Calculated properties

r²SCAN+rVV10 run on barium-doped HfO₂ in the polar Pca2_1 phase, Ba on 3.12% of cation sites with compensating V_O on 1.56% of O sites, in-plane cell vectors of the polar phase's (001) plane scaled by 0% biaxial strain, own orientation of lowest energy, one special quasi-random Hf₃₁BaO₆₃ cell finished: ECN(Ba) = 6.9, average length of bonds to Ba = 2.589 angstrom, ECN(Hf) = 6.7, average length of bonds to Hf = 2.129 angstrom, ECN(O) = 3.3, average length of bonds to O = 2.129 angstrom